Computed values

a mean-field microkinetic model on RPBE//rev-vdW-DF2 (worse than guessing on published processes) gives thermal Ru ALD on Ru(0001) using sequential pulses of CpRu(CO)2Et, HI and H2 (doses: 10 Pa for 2 s then 100 Pa for 10 s then 100 Pa for 10 s, with 5 s purges) (remark: this model missed its lab check; the model has no sink for the precursor's carbon, so any that stays limits growth; no growth of Ru, with solid C favoured; that may be false, as this functional puts deposition too far uphill) a net Ru growth per cycle (300 °C) of 0.063 atoms/nm² and a net Ru growth per cycle (400 °C) of 0.052 atoms/nm².